Simulation summary

SnCaK2Se4 (space group I-42m) was studied in r2SCAN+rVV10, where its average surface energy of the equilibrium crystal shape equals 0.42 J/m2, its largest {hkl} Wulff area fraction equals 34 %, its Wulff shape flatness equals 1, its elongation of the equilibrium crystal habit equals 1.64, its equilibrium morphology sphericity equals 0.91 and its ΔEf (5 nm particle) equals -1.242 eV per atom.
Within r2SCAN+rVV10, TlHg2Ca4CsC16 (space group P-3m1) is found to have an average surface energy of the equilibrium crystal shape of 0.74 J/m2, a largest {hkl} Wulff area fraction of 68 %, a Wulff shape flatness of 4.44, an elongation of the equilibrium crystal habit of 1, an equilibrium morphology sphericity of 0.65 and a ΔEf (5 nm particle) of -0.025 eV per atom.
m-lanthanum vanadate was studied in DFT (r2SCAN), where its average surface energy of the equilibrium crystal shape equals 0.63 J/m2, its largest {hkl} Wulff area fraction equals 46 %, its Wulff shape flatness equals 1.1, its elongation of the equilibrium crystal habit equals 1.49, its equilibrium morphology sphericity equals 0.88 and its ΔEf (5 nm particle) equals -3.202 eV per atom.
Within r2SCAN+rVV10, Ga2Li5C12 (space group P-3m1) is found to have an average surface energy of the equilibrium crystal shape of 0.61 J/m2, a largest {hkl} Wulff area fraction of 82 %, a Wulff shape flatness of 8.36, an elongation of the equilibrium crystal habit of 1 and an equilibrium morphology sphericity of 0.48.
Within DFT (r2SCAN), ThY8C2N4F6 (space group Cm) is found to have an average surface energy of the equilibrium crystal shape of 0.57 J/m2, a largest {hkl} Wulff area fraction of 61 %, a Wulff shape flatness of 3.84, an elongation of the equilibrium crystal habit of 1.08 and a ΔEf (5 nm particle) of -2.460 eV per atom.
CsSi21As3 (space group P-31m) was studied in DFT (r2SCAN), where its average surface energy of the equilibrium crystal shape equals 0.36 J/m2, its largest {hkl} Wulff area fraction equals 77 %, its Wulff shape flatness equals 6.24, its elongation of the equilibrium crystal habit equals 1, its equilibrium morphology sphericity equals 0.55 and its ΔEf (5 nm particle) equals 0.056 eV per atom.
Within r2SCAN+rVV10, Li4Ge (space group I4/m) is found to have an average surface energy of the equilibrium crystal shape of 0.63 J/m2, a largest {hkl} Wulff area fraction of 58 %, a Wulff shape flatness of 1.12, an elongation of the equilibrium crystal habit of 1, an equilibrium morphology sphericity of 0.92 and a ΔEf (5 nm particle) of -0.243 eV per atom.
YIrC4N4 (space group I4/m) (face: (0 0 1)) was studied in r2SCAN+rVV10, where its average surface energy of the equilibrium crystal shape equals 0.40 J/m2, its largest {hkl} Wulff area fraction equals 53 %, its Wulff shape flatness equals 4.09, its elongation of the equilibrium crystal habit equals 1, its equilibrium morphology sphericity equals 0.67 and its ΔEf (5 nm particle) equals -0.208 eV per atom.
Within DFT (r2SCAN), MoO3 (space group P213) is found to have an average surface energy of the equilibrium crystal shape of 0.14 J/m2, a largest {hkl} Wulff area fraction of 87 %, a Wulff shape flatness of 1, an elongation of the equilibrium crystal habit of 1 and a ΔEf (5 nm particle) of -1.984 eV per atom.
Within r2SCAN+U, Ta7Cu3O19 (space group P63/m) (remark: with most of the surface rearranged) is found to have an average surface energy of the equilibrium crystal shape of 1.31 J/m2, a Wulff shape flatness of 1, an elongation of the equilibrium crystal habit of 1.28 and a ΔEf (5 nm particle) of -2.657 eV per atom.
Within r2SCAN+rVV10, Zn4Ir8NaK3Ge8 (space group P4mm) is found to have an average surface energy of the equilibrium crystal shape of 0.42 J/m2, a largest {hkl} Wulff area fraction of 76 %, a Wulff shape flatness of 6.34, an elongation of the equilibrium crystal habit of 1, an equilibrium morphology sphericity of 0.56 and a ΔEf (5 nm particle) of -0.193 eV per atom.
W3Ge (space group I4/mmm) (face: (0 0 1)) was studied in r2SCAN+rVV10, where its average surface energy of the equilibrium crystal shape equals 1.95 J/m2, its largest {hkl} Wulff area fraction equals 51 %, its Wulff shape flatness equals 2.48, its elongation of the equilibrium crystal habit equals 1, its equilibrium morphology sphericity equals 0.80 and its ΔEf (5 nm particle) equals 0.415 eV per atom.
ThOF2 (thorium oxyfluoride) (space group P-3c1) (face: (0 0 1)) was studied in r2SCAN+rVV10, where its average surface energy of the equilibrium crystal shape equals 1.13 J/m2, its largest {hkl} Wulff area fraction equals 37 %, its Wulff shape flatness equals 1.28, its elongation of the equilibrium crystal habit equals 1, its equilibrium morphology sphericity equals 0.93 and its ΔEf (5 nm particle) equals -4.288 eV per atom.
Within r2SCAN+rVV10, La5NaS8 (space group I-4) (face: (0 0 1)) is found to have an average surface energy of the equilibrium crystal shape of 0.88 J/m2, a largest {hkl} Wulff area fraction of 31 %, a Wulff shape flatness of 1, an elongation of the equilibrium crystal habit of 1.08, an equilibrium morphology sphericity of 0.96 and a ΔEf (5 nm particle) of -2.279 eV per atom.
FeMn2LiO6 (space group C2/m) was studied in r2SCAN+U, where its average surface energy of the equilibrium crystal shape equals 0.65 J/m2, its largest {hkl} Wulff area fraction equals 57 %, its Wulff shape flatness equals 3.29, its elongation of the equilibrium crystal habit equals 1.05, its equilibrium morphology sphericity equals 0.71 and its ΔEf (5 nm particle) equals -1.784 eV per atom.
Within r2SCAN+U, Rb2Ba4Mn5TeO18 (space group P-3m1) is found to have an average surface energy of the equilibrium crystal shape of 0.58 J/m2, a largest {hkl} Wulff area fraction of 72 %, a Wulff shape flatness of 1, an elongation of the equilibrium crystal habit of 2.86, an equilibrium morphology sphericity of 0.82 and a ΔEf (5 nm particle) of -2.155 eV per atom.